Simulation summary

KLaSe2 (P63/mmc) by r²SCAN (remark: without LO-TO splitting) => maximum zone-center phonon frequency (no LO-TO splitting) 193 cm⁻¹
Pb3SnS4 (R-3m) by HSE06 => enthalpy of formation -0.51 eV/atom
Sc2PdAg (P4/mmm) by PET-OMAD-S (machine-learned potential) => cell volume per atom 18.3 Å3/atom
AgNa2LaI6 (R3) by r²SCAN (remark: doubtful: two programs disagree under PBEsol) => electron effective mass m* 1.62 m0
TiLi2 (P6/mmm), on the lattice of TiAg2 by HSE06 => computed energy gap 0.00 eV
ReVS3Se (P3m1) by LDA => mean density of states in a window of roughly ±0.2 eV centred on EF 0.663 states/eV per atom
RbCu3O2 (P-3m1) by r²SCAN => electron effective mass m* 1.35 m0
Y2CN2O2 (P63/mmc), +0.75% uniaxial deformation along [0001] by PBEsol => cell volume per atom 13.7 Å3/atom